First-principles data

Task: estimate the r²SCAN + spin-orbit coupling result for orthorhombic IrPSe (space group Pmn21).
Answer: VB spin splitting 98 meV, spin-orbit-induced spin splitting in the conduction band 0.00 meV and spin-splitting strength α in the conduction band 0.19 eV Å

Q: What does r²SCAN + spin-orbit coupling give for hexagonal BrF2Rb (space group P63/mmc)?
A: The VB spin splitting is 0.00 meV, the valence-band linear Rashba/Dresselhaus spin-splitting coefficient is 0.00 eV Å, the spin-orbit-induced spin splitting in the conduction band is 0.00 meV and the spin-splitting strength α in the conduction band is 0.00 eV Å.